First-principles data

Compound	Symmetry	System	Method	Remark	Resonance frequency for phonon scattering [THz]
4H-SiC	P63mc, #186	N_{i}, 4H polytype, neutral, 1 unpaired electron	r2SCAN + T-matrix	not checked against measurements; leaves out scattering by the defect's spin or reorientation	6.5
AlN	-	Si_{i}, charge state +4	HSE06 (partly with r2SCAN force constants) + T-matrix	not checked against measurements; the defect's scattering is probably a little low; a weak resonance can come from the cell's size; rough, as an atom is too loosely held to be harmonic	1.8
cubic diamond (C)	-	Li_{C}, charge state +1, 2 unpaired electrons, off-center Li	HSE06 (partly with r2SCAN force constants) + T-matrix	not checked against measurements; leaves out scattering by the defect's spin or reorientation; from a small supercell, whose images affect the defect strongly; rough, as a distortion around the defect is nearly unstable	6.4
BN	F-43m	Cu on B's site, charge -2	HSE06 (partly with r2SCAN force constants) + T-matrix	not checked against measurements; the defect's scattering is probably a little low; a weak resonance can come from the cell's size; from a small supercell, whose images affect the defect strongly	6.4
corundum (Al2O3)	-	Br_{O}, charge state +1	r2SCAN + T-matrix	not checked against measurements; the defect's scattering is probably a little low; a weak resonance can come from the cell's size	4.1
zinc-blende GeSi	-	Zn_{Si}, modeled as ordered, charge state q = -2	r2SCAN + T-matrix	not checked against measurements; the real, disordered material conducts heat much less well	2.3
Ge	-	As_{i}, charge state -1	HSE06 (partly with r2SCAN force constants) + T-matrix	not checked against measurements; from a small supercell, whose images affect the defect strongly	1.3
GaAs	-	Cu_{i}, charge state +1	PBEsol (partly with r2SCAN force constants) + T-matrix	not checked against measurements; the defect's scattering is probably a little low; a weak resonance can come from the cell's size; rough, as an atom is too loosely held to be harmonic; rough, as it relaxed to another structure than r2SCAN's; that move may be an artifact of one k-point	1.2
ZnInGaO4	R3m, #160	H_{O}, ordered model, O site coordinated by 1 Ga and 3 Zn, charge state +1	PBEsol (partly with r2SCAN force constants) + T-matrix	not checked against measurements; the defect's scattering is probably a little low; a weak resonance can come from the cell's size; the real, disordered material conducts heat much less well	2.4
β-Si3N4	-	Au_{Si}, defect charge -3, Au relaxes away from the ideal site	HSE06 (partly with r2SCAN force constants) + T-matrix	not checked against measurements; the defect's scattering is probably a little low; a weak resonance can come from the cell's size; this method makes the pure crystal's conductivity far too high	1.8
diamond cubic Si	Fd-3m	interstitial Ag, charge +1	HSE06 (partly with r2SCAN force constants) + T-matrix	not checked against measurements	2.1